First-principles data

4H-SiC in P63mc, Rh on C's site, on the 2a site with 4 Si neighbours at a mean 1.89 Å | hybrid DFT (HSE06) (remark: less sure for a partly filled d or f shell; a charge may not be stable; the host's gap may be too narrow) | transition level ε(+/0) measured from the VBM 2.46 eV | transition level ε(+/0) measured down from the CBM 0.68 eV | transition level ε(0/-) measured from the VBM 2.58 eV | transition level ε(0/-) measured down from the CBM 0.56 eV
adatom of O on free-standing puckered monolayer SnSe | dielectric-dependent range-separated hybrid r2SCAN (remark: the same atoms are lower as another defect; one charge is never the lowest in HSE06 (negative U); such values missed their lab check) | transition level ε(0/-) measured from the VBM 1.55 eV | transition level ε(0/-) measured down from the CBM 0.64 eV | Fermi-level position of the 0/-1 charge-state transition, with the vacuum level as zero -3.54 eV
ferroelectric LiNbO<sub>3</sub> in #161, Ru dopant on a Nb site (Ru<sub>Nb</sub>) | r2SCAN with HSE06 band edges (remark: less sure for a partly filled d or f shell; the host's gap is unsure) | transition level ε(2-/3-) measured from the VBM 3.91 eV | transition level ε(2-/3-) measured down from the CBM 1.12 eV
diamond cubic Si in #227, substitutional Rh atom (Rh<sub>Si</sub>), ground-state structure at each charge state q | hybrid DFT (HSE06) | transition level ε(+/0) measured from the VBM 0.59 eV | pressure coefficient of ε(+1/0) − E<sub>V</sub> -3 meV/GPa | linear pressure coefficient of E<sub>CBM</sub> − ε(+1/0) -14 meV/GPa [experiment: Si (Fd-3m): defect level below the conduction band = 0.54 eV (for Rh, donor, substitutional, hydrogenated sample)]
β-Si3N4 in P63/m, Si on N's site, in its lowest form at each charge | hybrid DFT (HSE06) (remark: not checked against measurements) | transition level ε(2+/+) measured from the VBM 0.22 eV | pressure coefficient of ε(+2/+1) − E<sub>V</sub> 4 meV/GPa | linear pressure coefficient of E<sub>CBM</sub> − ε(+2/+1) 9 meV/GPa
InAl<sub>7</sub>N<sub>8</sub> in #8, Co interstitial (Co<sub>i</sub>), chemically ordered alloy | r2SCAN with HSE06 band edges (remark: a lower state may be missing; less sure for a partly filled d or f shell; the host's gap may be too narrow) | transition level ε(2+/+) measured from the VBM 1.61 eV | transition level ε(2+/+) measured down from the CBM 2.92 eV | transition level ε(+/0) measured from the VBM 3.62 eV | transition level ε(+/0) measured down from the CBM 0.91 eV | transition level ε(0/-) measured from the VBM 4.21 eV | transition level ε(0/-) measured down from the CBM 0.32 eV
BN in #216, O dopant on a N site (O<sub>N</sub>), μ<sub>tot</sub>(q = +1) = 0 μB, μ<sub>tot</sub>(q = 0) = 1 μB | hybrid DFT (HSE06) (remark: one charge is never the lowest (negative U)) | transition level ε(+/0) measured from the VBM 5.42 eV | transition level ε(+/0) measured down from the CBM 0.36 eV [experiment: BN (hexagonal, P63/mmc): defect level below the conduction band = 0.56 eV (for O, donor, O on N site, temperature-dependent resistivity)]
cubic Sc<sub>2</sub>O<sub>3</sub>, Cu dopant on a Sc site (Cu<sub>Sc</sub>), 8a site, CN = 6 (O), d<sub>avg</sub> = 2.12 Å | r2SCAN with HSE06 band edges (remark: less sure for a partly filled d or f shell; the host's gap may be too narrow; this method missed its lab check) | transition level ε(+/0) measured from the VBM 0.82 eV | transition level ε(+/0) measured down from the CBM 4.87 eV | transition level ε(0/-) measured from the VBM 2.28 eV | transition level ε(0/-) measured down from the CBM 3.42 eV | transition level ε(-/2-) measured from the VBM 3.77 eV | transition level ε(-/2-) measured down from the CBM 1.93 eV
an adatom of Ti on free-standing monolayer 1T-HfS2 | r2SCAN+rVV10 + SOC (remark: depends on the cell's size; such values missed their lab check) | transition level ε(0/-) measured from the VBM 1.57 eV | transition level ε(0/-) measured down from the CBM 0.00 eV | Fermi-level position of the 0/-1 charge-state transition, with the vacuum level as zero -5.08 eV
aluminum atom replacing tungsten in a free-standing 2H-WS<sub>2</sub> monolayer | rev-vdW-DF2 (remark: such values missed their lab check) | transition level ε(+/0) measured from the VBM -0.05 eV | transition level ε(+/0) measured down from the CBM 1.92 eV | Fermi-level position of the +1/0 charge-state transition, with the vacuum level as zero -5.98 eV | transition level ε(0/-) measured from the VBM 0.96 eV | transition level ε(0/-) measured down from the CBM 0.90 eV | Fermi-level position of the 0/-1 charge-state transition, with the vacuum level as zero -4.97 eV
added Cu atom in a-WO<sub>3</sub>, mean of per-cell minimum-energy sites | PBEsol on r2SCAN geometries (remark: not checked against measurements; a learned potential made the glass) | transition level ε(2+/+) measured from the VBM 1.26 eV
HfZrO<sub>4</sub> in #65, Si dopant on an O site (Si<sub>O</sub>), at the 4g position coordinated by 1 Hf and 2 Zr atoms, mean bond length 2.10 Å | DD-RSH-CAM (remark: a charge may not be stable) | transition level ε(2-/3-) measured from the VBM 5.55 eV | transition level ε(2-/3-) measured down from the CBM 0.90 eV | transition level ε(3-/4-) measured from the VBM 5.73 eV | transition level ε(3-/4-) measured down from the CBM 0.72 eV
an adatom of W on free-standing monolayer 2H-WSe2 | hybrid DFT (HSE06) (remark: the same atoms are lower as another defect; such values missed their lab check) | transition level ε(0/-) measured from the VBM 1.58 eV | transition level ε(0/-) measured down from the CBM 0.50 eV | Fermi-level position of the 0/-1 charge-state transition, with the vacuum level as zero -3.89 eV | transition level ε(-/2-) measured from the VBM 2.26 eV | transition level ε(-/2-) measured down from the CBM -0.18 eV | Fermi-level position of the -1/-2 charge-state transition, with the vacuum level as zero -3.22 eV
polar orthorhombic ZrO<sub>2</sub>, Ir dopant on a Zr site (Ir<sub>Zr</sub>) | hybrid DFT (HSE06) (remark: spin-orbit coupling matters here, and is left out; less sure for a partly filled d or f shell; a charge may not be stable; the carriers may be the host's own; the host's gap may be too narrow) | transition level ε(3+/2+) measured from the VBM 0.03 eV | transition level ε(3+/2+) measured down from the CBM 5.50 eV
alpha-Ge, Ti interstitial (Ti<sub>i</sub>), ground-state structure at each charge state q | DFT (r2SCAN) (remark: one charge would lose its carrier to a band) | transition level ε(2+/+) measured from the VBM -0.04 eV | pressure coefficient of ε(+2/+1) − E<sub>V</sub> -17 meV/GPa | linear pressure coefficient of E<sub>CBM</sub> − ε(+2/+1) 63 meV/GPa
a-In-Ga-O (In:Ga = 1:5) containing an O_i defect, at a site where it rests at charge 0 as a peroxide ion, with O bonded to Ga at 1.94 Å, Ga at 1.95 Å, and O bonded to Ga at 1.94 Å | hybrid DFT (HSE06) (remark: a learned potential made the glass; not checked against measurements, and a related check on crystals missed; one site in one model; includes a lasting rearrangement of the glass) | transition level ε(0/2-) measured from the VBM 1.54 eV
monoclinic HfO<sub>2</sub>, Ir interstitial (Ir<sub>i</sub>), μ<sub>tot</sub>(q = +5) = 2 μB, μ<sub>tot</sub>(q = +4) = 1 μB | DD-r2SCAN (remark: an unsure charge correction; the host itself traps this carrier about as well) | transition level ε(5+/4+) measured from the VBM 0.40 eV | transition level ε(5+/4+) measured down from the CBM 6.18 eV
low quartz (SiO<sub>2</sub>), Ir dopant on a Si site (Ir<sub>Si</sub>) | r2SCAN with HSE06 band edges (remark: spin-orbit coupling matters here, and is left out; less sure for a partly filled d or f shell; an unsure finite-size correction; the carriers may be the host's own; a charge may not be stable; the host's gap may be too narrow) | transition level ε(2+/+) measured from the VBM 0.47 eV | transition level ε(2+/+) measured down from the CBM 7.33 eV
bixbyite Dy<sub>2</sub>O<sub>3</sub>, Si dopant on an O site (Si<sub>O</sub>) | r2SCAN with HSE06 band edges (remark: an unsure finite-size correction; the host's gap may be too narrow; the carriers probably lie mostly on the host's atoms; 4f levels left out) | transition level ε(4+/3+) measured from the VBM 3.27 eV | transition level ε(4+/3+) measured down from the CBM 2.19 eV
cristobalite-like GeSe<sub>2</sub> in #122, Zn dopant on a Ge site (Zn<sub>Ge</sub>) | hybrid DFT (HSE06) (remark: the host's gap may be too narrow) | transition level ε(0/2-) measured from the VBM 1.12 eV | transition level ε(0/2-) measured down from the CBM 1.35 eV
cubic ZnSe, Cu interstitial (Cu<sub>i</sub>) | r2SCAN with HSE06 band edges + a hydrogenic model with r2SCAN's band mass (remark: a lower state may be missing; less sure for a partly filled d or f shell; the host's gap may be too narrow) | transition level ε(+/0) measured from the VBM 2.40 eV | transition level ε(+/0) measured down from the CBM 0.02 eV
W adatom on free-standing monolayer 2H-MoS<sub>2</sub> | hybrid DFT (HSE06) (remark: the same atoms are lower as another defect; such values missed their lab check) | transition level ε(2+/+) measured from the VBM -0.28 eV | transition level ε(2+/+) measured down from the CBM 2.50 eV | Fermi-level position of the +2/+1 charge-state transition, with the vacuum level as zero -6.66 eV | transition level ε(+/0) measured from the VBM 0.78 eV | transition level ε(+/0) measured down from the CBM 1.44 eV | Fermi-level position of the +1/0 charge-state transition, with the vacuum level as zero -5.60 eV
alpha-quartz GeO<sub>2</sub>, B dopant on a Ge site (B<sub>Ge</sub>), ground-state structure at each charge state q | hybrid DFT (HSE06) (remark: not checked against measurements) | transition level ε(0/-) measured from the VBM 2.11 eV | pressure coefficient of ε(0/-1) − E<sub>V</sub> -71 meV/GPa | linear pressure coefficient of E<sub>CBM</sub> − ε(0/-1) 127 meV/GPa
Pb2ZrTiO6 in R3m, interstitial C | hybrid DFT (HSE06) (remark: a lower state may be missing; the host's gap is unsure; this method missed its lab check) | transition level ε(4+/2-) measured from the VBM 2.65 eV | transition level ε(4+/2-) measured down from the CBM 1.28 eV
AlSb in #216, Co dopant on an Al site (Co<sub>Al</sub>) | hybrid DFT (HSE06) (remark: spin-orbit coupling matters here, and is left out; may be too deep; less sure for a partly filled d or f shell; this method missed its lab check) | transition level ε(0/-) measured from the VBM 0.19 eV | transition level ε(0/-) measured down from the CBM 1.56 eV
cubic SrTiO<sub>3</sub> in #221, Mg dopant on a Ti site (Mg<sub>Ti</sub>) | DD-RSH-CAM | transition level ε(0/2-) measured from the VBM 1.08 eV | transition level ε(0/2-) measured down from the CBM 3.19 eV
interstitial O in amorphous In-Ga-Zn oxide (In:Ga:Zn = 3:1:2), at a site where it rests at charge 0 as a peroxide ion, with O bonded to Ga at 1.92 Å, Zn at 1.98 Å, and O bonded to Ga at 2.02 Å, Ga at 2.09 Å | hybrid DFT (HSE06) (remark: a learned potential made the glass; not checked against measurements, and a related check on crystals missed; one site in one model) | transition level ε(0/2-) measured from the VBM 1.58 eV
wurtzite CdSe in P63mc, Hf on Cd's site | HSE06 + a hydrogenic model with r2SCAN's band mass (remark: spin-orbit coupling matters here, and is left out; less sure for a partly filled d or f shell) | transition level ε(2+/+) measured from the VBM 1.52 eV | transition level ε(2+/+) measured down from the CBM 0.07 eV | transition level ε(+/0) measured from the VBM 1.57 eV | transition level ε(+/0) measured down from the CBM 0.02 eV
CuAu-ordered GaAlAs<sub>2</sub>, Hf dopant on a Ga site (Hf<sub>Ga</sub>), chemically ordered alloy | hybrid DFT (HSE06) (remark: spin-orbit coupling matters here, and is left out; less sure for a partly filled d or f shell; this method missed its lab check) | transition level ε(+/0) measured from the VBM 1.46 eV | transition level ε(+/0) measured down from the CBM 0.39 eV
N-doped amorphous In-Ga-O (one N_O, In:Ga = 2:1), O site with d(O–Ga) = 1.83 Å and d(O–In) = 2.11, 2.19 Å in the defect-free cell | hybrid DFT (HSE06) (remark: a learned potential made the glass; not checked against measurements, and a related check on crystals missed; one site in one model) | transition level ε(+/-) measured from the VBM 1.89 eV
cuprite (Cu<sub>2</sub>O), Ga dopant on a Cu site (Ga<sub>Cu</sub>) | G0W0 from r2SCAN + r2SCAN relaxation energies (remark: spin-orbit coupling matters here, and is left out; not converged with the cell's size; not checked against measurements) | transition level ε(+/0) measured from the VBM 0.57 eV
wurtzite AlN in #186, W dopant on an Al site (W<sub>Al</sub>) | r2SCAN with HSE06 band edges (remark: spin-orbit coupling matters here, and is left out; less sure for a partly filled d or f shell; an unsure finite-size correction; the host's gap may be too narrow) | transition level ε(3+/2+) measured from the VBM 1.75 eV | transition level ε(3+/2+) measured down from the CBM 3.85 eV